| Crystal | System | Theory | Remark | Barrier to permeation (highest point of the easiest path through the glass, relative to the free gas) [eV] | Barrier to diffusion (highest point of the easiest path through the glass, relative to the lowest site) [eV] | Zero-point correction to the barrier to permeation [eV] |
|---|---|---|---|---|---|---|
| densified amorphous SiO2 | one Cl2 molecule, at one cell's bottleneck, in a ring of 10 Si and 10 O atoms, centred 2.14 Å from the nearest atom of the undisturbed glass, closest contact Cl to O 2.39 Å | r2SCAN+rVV10 | not checked against measurements; the glass is a bond-switching model; for the intact gas, which may also react with the glass | 2.79 | 2.99 | 0.05 |